{"compound": "FeCuO", "space_group": "#129", "method": "r2SCAN meta-GGA", "calculated electronic band gap [eV]": 0.00}
{"compound": "Ba2Pd4BiAs3", "space_group": "P-4m2", "method": "HSE06 hybrid DFT", "calculated electronic band gap [eV]": 0.00}
{"compound": "NdTeO3Br", "space_group": "P4/nmm", "method": "HSE06 hybrid DFT", "remark": "4f levels left out", "calculated electronic band gap [eV]": 1.07}
{"compound": "IrLaI", "space_group": "#164", "method": "HSE06 hybrid DFT", "calculated electronic band gap [eV]": 0.00}
{"compound": "BaSbTe2F", "space_group": "#129", "method": "HSE06 hybrid DFT", "calculated electronic band gap [eV]": 0.27}
{"compound": "AuIrBaSb2", "space_group": "#129", "method": "r2SCAN+rVV10", "calculated electronic band gap [eV]": 0.00}
{"compound": "Mn2LaBaS5", "space_group": "#123", "method": "HSE06 hybrid DFT", "calculated electronic band gap [eV]": 0.00}
{"compound": "AcH2I3", "space_group": "C2/m", "method": "r2SCAN+rVV10", "calculated electronic band gap [eV]": 2.79}